At the GGA-PBE level, AlIn$_2$GaN$_4$ (Cm) (1 + 1 superlattice) shows an electron effective mass of 0.10 m_0. According to PBE+D3(BJ), a two-dimensional structure of CdInAlS$_4$ (two layers, turned 180°, S over S) (remark: doubtful) has a VBM depth below vacuum of 5.1 eV.